Calculated properties

We ran r2SCAN meta-GGA on fluorite-type titanium hydride and found that its N(E) within ~0.2 eV of EF is 0.542 states/eV per atom and its mean Fermi speed is 1.999 10⁵ m/s.

When the (111) surface of LaBi3 (space group Pm-3m) (8.7 Å film) is calculated with vdW-DF2, the N(E) within ~0.2 eV of EF is 0.654 states/eV per atom.

We ran AM05 on the tetragonal MoCo (101) surface (space group P4/mmm, No. 123) (film 17.0 angstroms in thickness) and found that its N(E) within ~0.2 eV of EF is 0.887 states/eV per atom.

When the WC-type molybdenum phosphide (11-20) surface (film 9.7 angstroms in thickness) is calculated with DFT (PBE), the N(E) within ~0.2 eV of EF is 0.898 states/eV per atom.

When orthorhombic Ni3Fe (space group Pmmn, No. 59) is calculated with PW91, the N(E) within ~0.2 eV of EF is 0.856 states/eV per atom, the degree of spin polarisation around EF is -61.29 % and the highest spin moment of any atom is 2.732 μB. In experiments on Ni3Fe (Cu3Au type, Pm-3m), the ordered moment is 2.99 μB (for Fe, ordered state).

When the Fe2P-type palladium silicide (10-10) surface (film 5.6 angstroms in thickness) is calculated with DFT (PBEsol) (remark: doubtful), the N(E) within ~0.2 eV of EF is 0.314 states/eV per atom.

When the hcp zinc (0001) surface (space group P63/mmc, No. 194) (film 14.8 angstroms in thickness) is calculated with DFT (PBE), the N(E) within ~0.2 eV of EF is 0.202 states/eV per atom.

When a nanosheet of monoclinic ordered Zr0.5Ti0.5Se2 (space group P2/m, No. 10) (2 layers thick) is calculated with LDA (VWN) (remark: doubtful), the N(E) within ~0.2 eV of EF is 0.181 states/eV per atom.

When the trigonal PdTeSe (11-20) surface (space group P3m1, No. 156) (film 5.9 angstroms in thickness) is calculated with DFT-LDA, the N(E) within ~0.2 eV of EF is 0.331 states/eV per atom.

When the trigonal Au2Ag (0001) surface (space group P-3m1, No. 164) (film 7.0 angstroms in thickness) is calculated with PBEsol+D3(BJ), the N(E) within ~0.2 eV of EF is 0.300 states/eV per atom.

We ran DFT (PBE) on the hexagonal TiCo6Ge6 (10-11) surface (space group P6/mmm, No. 191) (film 11.4 angstroms in thickness) and found that its N(E) within ~0.2 eV of EF is 0.740 states/eV per atom.

When tetragonal TaNiAl2 (space group I-4m2, No. 119) is calculated with DFT (PBE), the N(E) within ~0.2 eV of EF is 0.749 states/eV per atom and the mean Fermi speed is 3.217 10⁵ m/s.

We ran optB86b-vdW on δ′-niobium nitride (space group P63/mmc, No. 194) and found that its N(E) within ~0.2 eV of EF is 0.203 states/eV per atom and its mean Fermi speed is 4.470 10⁵ m/s.

We ran DFT (PBE) on the (10-10) surface of CoNiTe4 (space group P-3m1) (10.0 Å film) and found that its N(E) within ~0.2 eV of EF is 0.702 states/eV per atom.

When a slab cut parallel to the (001) plane of copper (Cu) (approximately 11 Å thick) is calculated with revPBE, the N(E) within ~0.2 eV of EF is 0.342 states/eV per atom.

We ran DFT (PBE) on a slab cut parallel to the (001) plane of iron monoboride (FeB) (around 7 angstroms thick, outermost boron swapped out for aluminum) and found that its N(E) within ~0.2 eV of EF is 0.646 states/eV per atom, its degree of spin polarisation around EF is -37.79 % and its highest spin moment of any atom is 1.808 μB.